Simulation summary

* K3SeO4F in I4/mcm, Cl-for-O substitution (ClO): r2SCAN with HSE06 band edges E(+1/0) - E_VBM 2.77 eV, E_CBM - E(+1/0) 3.44 eV, E(0/−1) - E_VBM 3.41 eV, E_CBM - E(0/−1) 2.80 eV
* chernovite (yttrium arsenate), antisite As on the Y sublattice (AsY): HSE (remark: further charges may be stable) E(+2/0) - E_VBM 0.81 eV, E_CBM - E(+2/0) 5.30 eV